Calculated properties

Calculations on monoclinic BiVO₈Se₂ (P2₁/c) with r2SCAN+rVV10 yield a cohesive energy per atom of 4.45 eV per atom.
Calculations on L12 Pt₃Fe with r2SCAN+rVV10 yield a cohesive energy per atom of 6.12 eV per atom.